[DFT (LDA)] TiSi3TaC5 (space group P3m1), neutral Ti vacancy, 40-atom cell: electronic density of states near the Fermi level (within about 0.4 eV) = 0.216 states/eV per atom
[DFT (LDA)] Mn2Au10AlIn (space group I4/mmm) (remark: doubtful: it includes the strain energy of another functional's geometry): mixing energy relative to MnAu5In and MnAu5Al in the P4/mmm structure = 27.02 meV/atom
[DFT (r2SCAN)] RhAl3 (space group P63/mmc), (11-20) surface, 8.5 Å film: work function φ = 4.57 eV
[DFT-PBEsol] YZnSn (space group P6_3/mmc), substitutional La impurity at the Y site (La_Y) (next to 6 Zn), substitution level 1/12: substitution energy E_sub = 0.13 eV
[CHGNet 0.3.0 (machine-learned potential)] wurtzite CdO: elastic stiffness c44 = 18.73 GPa, ν_H = 0.422, isotropic aggregate V_P = 4.264 km/s, transverse elastic wave velocity in the polycrystal = 1.562 km/s, Debye temperature from elastic constants = 205.0 K [lab value: CdO (NaCl structure, Fm-3m): Debye temperature 255 K (diffraction, neutral-atom scattering factors, X-ray Debye-Waller factors)]
[hybrid DFT (HSE06)] Ca5MgS6(010) slab (space group C2/m), 11.8-Å-thick slab: EA = 1.60 eV
[vdW-DF-cx] TaWS3Se (space group Cm), 2D slab, N = 3 layers: electronic density of states near the Fermi level (within about 0.2 eV) = 0.484 states/eV per atom
[B3LYP] hexagonal Ga2S3: calculated widest DOS gap near the Fermi level E_F = 2.956 eV, calculated HOMO-LUMO energy gap ΔE_HL = 2.956 eV [lab value: Ga2S3 (Cc): band gap 3.2 eV]
[r2SCAN+rVV10] Co4Se4BrCl3 (space group P1): mean atomic volume = 19.4 Å³/atom
[hybrid DFT (HSE06)] BaZnAlSi2(100) slab (space group I-4m2), 4.4-Å-thick slab: work function φ = 3.30 eV
[DFT (r2SCAN)] V5Se3S (space group Cm): mean atomic volume = 15.4 Å³/atom
[hybrid DFT (HSE06)] EuBi2O4Cl (space group P4/mmm): electronic density of states near the Fermi level (within about 0.4 eV) = 0.000 states/eV per atom, highest spin magnetic moment among all atomic sites = 5.988 Bohr magnetons
[r2SCAN+rVV10] HfNb3CN2(100) slab (space group Imm2), 11.0-Å-thick slab: work function φ = 3.23 eV
[TASK] Zr2WGe2(100) slab (space group P4/mbm), 6.8-Å-thick slab: work function φ = 3.64 eV
[DFT (r2SCAN)] monoclinic ZnMoO4, substitutional Ta impurity at the Mo site (Ta_Mo), substitution level 1/4: net spin magnetic moment per cell = 1 Bohr magnetons, highest spin magnetic moment among all atomic sites = 0.144 Bohr magnetons
[r2SCAN+rVV10] cotunnite HfO2, substitutional Sn impurity at the Hf site (Sn_Hf), substitution level 1/8 (remark: doubtful: it includes the strain energy of another functional's geometry): substitution energy E_sub = 6.44 eV